First-principles data

With rev-vdW-DF2, we obtain for the reaction Mo(N(CH3)2)2* + H* → Mo(N(CH3)2)* + HN(CH3)2* on Mo(110) (remark: the saddle is only one stage's, and another may be higher; DFT didn't follow the whole path) a Mo-N bond length in the transition state (breaking bond) of 3.04 Å, a nitrogen-hydrogen distance in the activated complex (bond being formed) of 1.04 Å, a modulus of the imaginary harmonic frequency of the transition structure on a rigid slab of 100 1/cm, a net atomic Bader charges summed over the adsorbate in the transition state of -0.30 e and a zero-point energy correction to the forward activation energy of 0.13 eV.